DFT results

Crystal	System	Functional	Remark	Adsorption energy (negative if bound) [eV]
O2 adsorbed on α-cristobalite SiO2(101) with 4.9 Si-CH3 per nm²	intact molecule, surface coverage 0.61 nm^-2	RPBE-D3//r2SCAN+rVV10	not checked against measurements; at best metastable, as a reacted form is lower in r2SCAN+rVV10	-0.09